Computed values

Formula  System  Functional  Remark  Result
fragmentation of adsorbed SiH<sub>2</sub>Cl<sub>2</sub> into adsorbed SiHCl<sub>2</sub> and one hydrogen adatom on the Si-terminated (111) face of C54 TiSi<sub>2</sub> precovered with iodine at an areal density of 5.9 atoms/nm²  1.36 nm² cell  r²SCAN+rVV10//rev-vdW-DF2  the same calculation in rev-vdW-DF2 missed its lab check on clean surfaces' barriers; the layer has a lower arrangement that the search missed; the surface itself rearranges; counts from the reactant's rearranged layer; the top may be too high, as its layer is in a higher form than the reactant's  energy of the transition state relative to the gas-phase reactant 0.70 eV
(CH<sub>3</sub>)<sub>3</sub>CNH<sub>2</sub>* decomposition to CH<sub>3</sub>C(CH<sub>2</sub>)(CH<sub>3</sub>)NH<sub>2</sub>* and H* on the (0001) face of ruthenium carrying 2.5 acetylacetonate groups per square nanometer  1.59 nm² cell, acac: acetylacetonate  r²SCAN+rVV10//rev-vdW-DF2  the same calculation in rev-vdW-DF2 missed its lab check on clean surfaces' barriers; any barrier to entering the layer is left out  energy of the transition state relative to the gas-phase reactant -0.56 eV
dissociation of adsorbed MoO<sub>2</sub>Br<sub>2</sub> into adsorbed MoOBr<sub>2</sub> and O on CO-precovered Mo(110) (10.7 CO per nm²)  1.12 nm² cell  optB88-vdW//rev-vdW-DF2  the same calculation in rev-vdW-DF2 missed its lab check on clean surfaces' barriers; the saddle has no imaginary mode on a rigid slab; any barrier to entering the layer is left out; further bonds break past the saddle  energy of the transition state relative to the gas-phase reactant -0.55 eV
the reaction HCl* → Cl* + H* on Si-terminated PtSi(011) (axes b < a < c) precovered with 10.1 F per nm²  1.58 nm² cell  r²SCAN+rVV10//rev-vdW-DF2  the same calculation in rev-vdW-DF2 missed its lab check on clean surfaces' barriers; the layer has a lower arrangement that the search missed; the barrier may be far too high, as the path may not begin at the reactant's lowest pose; the surface itself rearranges; counts from the reactant's rearranged layer; the top may be too high, as its layer is in a higher form than the reactant's; may include a further rebuilding of the surface; the saddle is mainly another motion than the bond's breaking  energy of the transition state relative to the gas-phase reactant 0.33 eV; energy of the transition state less that on the clean surface, both relative to the gas 0.48 eV
hydrogen loss from adsorbed H<sub>2</sub>O<sub>2</sub> (H<sub>2</sub>O<sub>2</sub>* → OOH* + H*) on the Rh(111) slab carrying 1.9 preadsorbed C5H4Me groups per nm²  1.57 nm² cell  rev-vdW-DF2  this method missed its lab check on clean surfaces' barriers; any barrier to entering the layer is left out  energy of the transition state relative to the gas-phase reactant -0.23 eV
reaction Co(acac)3* → Co(acac)2* + acac* on Co/Si-terminated CoSi2(110)  acac: acetylacetonate  RPBE//rev-vdW-DF2  DFT didn't follow the whole path  energy of the transition state relative to the gas-phase reactant 2.00 eV
Cu(dmap)2* to Cu(CH<sub>3</sub>N(CH<sub>3</sub>)CH<sub>2</sub>CH(CH<sub>2</sub>)O)(dmap)* + H* step on Al-terminated θ-CuAl<sub>2</sub>(001) at a C<sub>2</sub>H<sub>5</sub> precoverage of 5.5 per nm²  1.83 nm² cell, dmap: 1-dimethylamino-2-propoxide  r²SCAN+rVV10//rev-vdW-DF2  the same calculation in rev-vdW-DF2 missed its lab check on clean surfaces' barriers; the surface itself rearranges; the layer rearranges into a higher form than its reference, and a lower one may exist  energy of the transition state relative to the gas-phase reactant 0.44 eV; energy of the transition state less that on the clean surface, both relative to the gas 3.54 eV
reaction Al(N(CH3)2)3* → Al(N(CH3)2)2* + N(CH3)2* on Al-terminated RuAl(100) precovered with 14.9 Al per nm²  1.61 nm² cell  r²SCAN+rVV10//rev-vdW-DF2  the same calculation in rev-vdW-DF2 missed its lab check on clean surfaces' barriers; the layer is metastable  energy of the transition state relative to the gas-phase reactant -1.73 eV; energy of the transition state less that on the clean surface, both relative to the gas 0.46 eV
reaction IrF6* → IrF5* + F* on Si-terminated IrSi(011) (axes b < a < c) precovered with 7.6 CH3 per nm²  1.57 nm² cell  RPBE//rev-vdW-DF2  the layer rearranges into a higher form than its reference, and a lower one may exist; any barrier to entering the layer is left out  energy of the transition state relative to the gas-phase reactant -0.34 eV
H loss from adsorbed HCOOH to give HCOO* and H* on Ir(111) after preadsorption of 1.9 C5H5 per nm²  1.61 nm² cell  rev-vdW-DF2  this method missed its lab check on clean surfaces' barriers; the layer has a lower arrangement that the search missed; any barrier to entering the layer is left out  energy of the transition state relative to the gas-phase reactant -0.44 eV
elementary step Ni(CH<sub>2</sub>CHCH<sub>2</sub>)<sub>2</sub>* → Ni(CH<sub>2</sub>CHCH<sub>2</sub>)(CH<sub>2</sub>CCH<sub>2</sub>)* + H* on δ-phase Ni<sub>2</sub>Si(100) in the b < a < c axis setting (Ni termination) with Si pre-adsorbed at 13.4 per nm²  1.05 nm² cell  RPBE//rev-vdW-DF2  the barrier may be far too high, as the path may not begin at the reactant's lowest pose; the surface itself rearranges; DFT didn't follow the whole path  energy of the transition state relative to the gas-phase reactant 0.25 eV
reaction Co(Me-amd)2* → Co(CH3NC(CH3)NCH2)(Me-amd)* + H* on Co/Si-terminated CoSi(100) precovered with 5.1 CH3 per nm²  1.56 nm² cell, Me-amd: N,N'-dimethylacetamidinate  r²SCAN+rVV10//rev-vdW-DF2  the same calculation in rev-vdW-DF2 missed its lab check on clean surfaces' barriers; the slab's lower magnetic state isn't used; may be bound too weakly, as this method favours another spin  energy of the transition state relative to the gas-phase reactant -1.71 eV
reaction Si3H8* → SiH3SiH2* + SiH3* on Si-terminated MnP-type RhSi(011) (axes b < a < c) precovered with 10.1 F per nm²  1.58 nm² cell  rev-vdW-DF2  this method missed its lab check on clean surfaces' barriers; the layer has a lower arrangement that the search missed; the surface itself rearranges; counts from the reactant's rearranged layer; the top may be too high, as its layer is in a higher form than the reactant's; may include a further rebuilding of the surface; only an estimate, as no saddle converged  energy of the transition state relative to the gas-phase reactant 0.36 eV
reaction NiCp2* → Ni(Cp)* + (Cp)* on Ni/Si-terminated NiSi(111) precovered with 3.9 I per nm²  1.54 nm² cell  optB88-vdW//rev-vdW-DF2  the same calculation in rev-vdW-DF2 missed its lab check on clean surfaces' barriers; the layer rearranges into a higher form than its reference, and a lower one may exist; any barrier to entering the layer is left out; DFT didn't follow the whole path  energy of the transition state relative to the gas-phase reactant -0.32 eV
the reaction Al(CH3)2Cl* → Al(CH3)2* + Cl* on Al-terminated γ-TiAl(110) precovered with 6.6 I per nm²  1.37 nm² cell  optB88-vdW//rev-vdW-DF2  the same calculation in rev-vdW-DF2 missed its lab check on clean surfaces' barriers; the surface itself rearranges; the layer rearranges into a higher form than its reference, and a lower one may exist; may include a further rebuilding of the surface; any barrier to entering the layer is left out  energy of the transition state relative to the gas-phase reactant -0.29 eV
cleavage of Si<sub>2</sub>H<sub>6</sub>* into SiH<sub>3</sub>SiH<sub>2</sub>* + H* on a NbSi<sub>2</sub>(10-12) slab terminated by Si and pre-covered by 7.8 CH<sub>3</sub> per nm²  1.53 nm² cell  rev-vdW-DF2  this method missed its lab check on clean surfaces' barriers; the surface itself rearranges; the layer rearranges into a higher form than its reference, and a lower one may exist; may include a further rebuilding of the surface; any barrier to entering the layer is left out; only an estimate, as no saddle converged  energy of the transition state relative to the gas-phase reactant -0.10 eV
the reaction SiHCl3* → SiHCl2* + Cl* on Si-terminated Mo3Si(110) precovered with 3.7 PF3 per nm²  1.35 nm² cell  r²SCAN+rVV10//rev-vdW-DF2  the same calculation in rev-vdW-DF2 missed its lab check on clean surfaces' barriers; a lower path, on which other bonds change too, may exist; any barrier to entering the layer is left out  energy of the transition state relative to the gas-phase reactant 0.15 eV
SiH<sub>3</sub>CH<sub>3</sub>(ads) → SiH<sub>2</sub>CH<sub>3</sub>(ads) + H(ads) on Si-terminated tetragonal MoSi<sub>2</sub>(112), C<sub>6</sub>H<sub>6</sub>-precovered at 1.8 nm⁻²  1.65 nm² cell  RPBE//rev-vdW-DF2  any barrier to entering the layer is left out  energy of the transition state relative to the gas-phase reactant 0.88 eV
reaction H<sub>2</sub>* → 2 H* on Si-terminated tetragonal WSi<sub>2</sub>(112) precovered with 8.0 Cl per nm²  1.24 nm² cell  RPBE//rev-vdW-DF2  the layer has a lower arrangement that the search missed; the surface itself rearranges; may include a further rebuilding of the surface; the saddle is mainly another motion than the bond's breaking  energy of the transition state relative to the gas-phase reactant 1.02 eV
elementary step SiCl<sub>3</sub>F* → SiCl<sub>3</sub>* + F* on the Si-terminated ZrSi<sub>2</sub>(021) surface, axes c < a < b  -  RPBE//rev-vdW-DF2  a lower path, on which other bonds change too, may exist; DFT didn't follow the whole path  energy of the transition state relative to the gas-phase reactant 1.41 eV